Computed values

detailed balance with unit sticking on optB88-vdW//rev-vdW-DF2 predicts that Al(C2H5)2I adsorbed on the Al-terminated (110) surface of γ-TiAl (remark: the same calculation in rev-vdW-DF2 missed its lab check on binding energies; some starts fell apart, so it may be short-lived) has a log₁₀ of the desorption rate coefficient in s⁻¹ at 200 °C of 3.3, a log₁₀ of the desorption rate coefficient in s⁻¹ at 300 °C of 5.9 and a log₁₀ of the desorption rate coefficient in s⁻¹ at 400 °C of 7.7.
detailed balance with unit sticking on r2SCAN+rVV10//rev-vdW-DF2 gives CH3CH(CH3)CHC(CH3)CH3 adsorbed on Ru(10-15) (remark: the same calculation in rev-vdW-DF2 missed its lab check on binding energies) a log₁₀ of the desorption rate coefficient in s⁻¹ at 200 °C of -6.6, a log₁₀ of the desorption rate coefficient in s⁻¹ at 300 °C of -2.2 and a log₁₀ of the desorption rate coefficient in s⁻¹ at 400 °C of 0.9.
detailed balance with unit sticking on RPBE//rev-vdW-DF2 gives the Al(CH3)3/Mo(111) adsorption system (remark: the same calculation in rev-vdW-DF2 missed its lab check on binding energies; some starts fell apart, so it may be short-lived) a log₁₀ of the desorption rate coefficient in s⁻¹ at 200 °C of -0.2, a log₁₀ of the desorption rate coefficient in s⁻¹ at 300 °C of 3.1 and a log₁₀ of the desorption rate coefficient in s⁻¹ at 400 °C of 5.5.
detailed balance with unit sticking on optB88-vdW//rev-vdW-DF2 predicts that MoOCl adsorbed on Si-terminated tetragonal MoSi2(112) (remark: the same calculation in rev-vdW-DF2 missed its lab check on binding energies) has a log₁₀ of the desorption rate coefficient in s⁻¹ at 200 °C of -39.9, a log₁₀ of the desorption rate coefficient in s⁻¹ at 300 °C of -29.7 and a log₁₀ of the desorption rate coefficient in s⁻¹ at 400 °C of -22.6.
detailed balance with unit sticking on r2SCAN+rVV10//rev-vdW-DF2 predicts that CH3C(CH2)CH3 adspecies on the Si termination of TaSi2(10-12) (remark: the same calculation in rev-vdW-DF2 missed its lab check on binding energies) has a log₁₀ of the desorption rate coefficient in s⁻¹ at 200 °C of 6.6, a log₁₀ of the desorption rate coefficient in s⁻¹ at 300 °C of 8.6 and a log₁₀ of the desorption rate coefficient in s⁻¹ at 400 °C of 9.9.
detailed balance with unit sticking on rev-vdW-DF2 predicts that the IrO2/Ir(111) adsorption system (remark: this method missed its lab check on binding energies) has a log₁₀ of the desorption rate coefficient in s⁻¹ at 200 °C of -26.1, a log₁₀ of the desorption rate coefficient in s⁻¹ at 300 °C of -18.5 and a log₁₀ of the desorption rate coefficient in s⁻¹ at 400 °C of -13.2.
detailed balance with unit sticking on r2SCAN+rVV10//rev-vdW-DF2 gives a cyclo[CH(SiCl3)CHCHCHCH] ring adsorbed on the Si-terminated TiSi2(111) surface (C54 structure) (remark: the same calculation in rev-vdW-DF2 missed its lab check on binding energies) a log₁₀ of the desorption rate coefficient in s⁻¹ at 200 °C of 11.1, a log₁₀ of the desorption rate coefficient in s⁻¹ at 300 °C of 12.4 and a log₁₀ of the desorption rate coefficient in s⁻¹ at 400 °C of 13.4.
detailed balance with unit sticking on r2SCAN+rVV10//rev-vdW-DF2 gives tmeda adsorbed on Si-terminated NiSi2(111) (tmeda: tetramethylethylenediamine) (remark: the same calculation in rev-vdW-DF2 missed its lab check on binding energies) a log₁₀ of the desorption rate coefficient in s⁻¹ at 200 °C of 1.9, a log₁₀ of the desorption rate coefficient in s⁻¹ at 300 °C of 4.8 and a log₁₀ of the desorption rate coefficient in s⁻¹ at 400 °C of 6.9.
detailed balance with unit sticking on rev-vdW-DF2 gives Al(Me-amd)Cl2 adsorbed on Al/Rh-terminated RhAl(110) (Me-amd: N,N'-dimethylacetamidinate) (remark: this method missed its lab check on binding energies) a log₁₀ of the desorption rate coefficient in s⁻¹ at 200 °C of 1.9, a log₁₀ of the desorption rate coefficient in s⁻¹ at 300 °C of 5.2 and a log₁₀ of the desorption rate coefficient in s⁻¹ at 400 °C of 7.4.
detailed balance with unit sticking on r2SCAN+rVV10//rev-vdW-DF2 predicts that CH3CH(OH)CH2NCH2 adsorbate on Ni-terminated δ-Ni2Si(100) (lattice axes b < a < c) (remark: the same calculation in rev-vdW-DF2 missed its lab check on binding energies) has a log₁₀ of the desorption rate coefficient in s⁻¹ at 200 °C of -4.2, a log₁₀ of the desorption rate coefficient in s⁻¹ at 300 °C of -0.4 and a log₁₀ of the desorption rate coefficient in s⁻¹ at 400 °C of 2.3.
detailed balance with unit sticking on r2SCAN+rVV10//rev-vdW-DF2 predicts that cyclo[CH2CH2CH2CH2CH2]* on Si-terminated RhSi(011) (MnP structure, b < a < c) (remark: the same calculation in rev-vdW-DF2 missed its lab check on binding energies) has a log₁₀ of the desorption rate coefficient in s⁻¹ at 200 °C of 10.5, a log₁₀ of the desorption rate coefficient in s⁻¹ at 300 °C of 11.4 and a log₁₀ of the desorption rate coefficient in s⁻¹ at 400 °C of 12.0.
detailed balance with unit sticking on RPBE//rev-vdW-DF2 gives CH2NH adspecies on the Si termination of Mo3Si(110) (remark: the same calculation in rev-vdW-DF2 missed its lab check on binding energies) a log₁₀ of the desorption rate coefficient in s⁻¹ at 200 °C of 8.8, a log₁₀ of the desorption rate coefficient in s⁻¹ at 300 °C of 10.3 and a log₁₀ of the desorption rate coefficient in s⁻¹ at 400 °C of 11.4.